First-principles data

According to r2SCAN+rVV10, GaMgRb2Sb2 (space group Ibam, no. 72) has an interband ε2 (0.5 eV) of 0.08, an interband ε2 (0.75 eV) of 0.15, an interband ε2 (1 eV) of 0.17, an interband ε2 (1.25 eV) of 0.52, an interband ε2 (1.5 eV) of 6.7 and an interband ε2 (2 eV) of 13.